{"compound": "CH₃OH* → CH₃O* + H* on ethylbenzene-precovered Ru(0001) (1.3 molecules/nm²)", "system": "1.59 nm² cell, PhEt: ethylbenzene", "method": "optB88-vdW//rev-vdW-DF2", "remark": "the same calculation in rev-vdW-DF2 missed its lab check on clean surfaces' barriers; any barrier to entering the layer is left out", "transition-state level on the energy profile, with the gas-phase reactant as zero [eV]": -0.08}
{"compound": "decomposition of surface-bound H₂O to surface-bound OH and H on Ir(111) with 5.8 coadsorbed O atoms per nm²", "system": "1.03 nm² cell", "method": "r²SCAN+rVV10//rev-vdW-DF2", "remark": "the same calculation in rev-vdW-DF2 missed its lab check on clean surfaces' barriers; any barrier to entering the layer is left out", "transition-state level on the energy profile, with the gas-phase reactant as zero [eV]": 0.16}
{"compound": "reaction Mo(CH2CHCH2)Cp(CO)2* → Mo(cyclo[CCHCHCHCH])(CH2CHCH2)(CO)2* + H* on Mo(110) precovered with 11.4 H per nm²", "system": "1.75 nm² cell", "method": "rev-vdW-DF2", "remark": "this method missed its lab check on clean surfaces' barriers", "transition-state level on the energy profile, with the gas-phase reactant as zero [eV]": -1.60, "ΔEa,app (covered − clean), with gas-phase reference states [eV]": 2.62}
{"compound": "dissociation step O₂(a) → 2 O(a) over Rh(111) with an adlayer of 3.0 CH₂CHCH₂ per nm²", "system": "1.01 nm² cell", "method": "rev-vdW-DF2", "remark": "this method missed its lab check on clean surfaces' barriers; any barrier to entering the layer is left out", "transition-state level on the energy profile, with the gas-phase reactant as zero [eV]": -1.80}
{"compound": "surface decomposition of CH₃CH₂CH₃* to CH₃CH₂CH₂* + H* on the Si termination of tetragonal-phase MoSi₂(112)", "method": "RPBE//rev-vdW-DF2", "transition-state level on the energy profile, with the gas-phase reactant as zero [eV]": 1.78}
{"compound": "reaction Cu(acac)2* → Cu(acac)* + acac* on Al-terminated θ-CuAl2(001) precovered with 10.9 O per nm²", "system": "1.83 nm² cell, acac: acetylacetonate", "method": "optB88-vdW//rev-vdW-DF2", "remark": "the same calculation in rev-vdW-DF2 missed its lab check on clean surfaces' barriers; the layer has a lower arrangement that the search missed; the surface itself rearranges; counts from the reactant's rearranged layer; the top may be too high, as its layer is in a higher form than the reactant's; only an estimate, as no saddle converged; further bonds break past the saddle; the top lies below the separated reactants or products", "transition-state level on the energy profile, with the gas-phase reactant as zero [eV]": -4.75}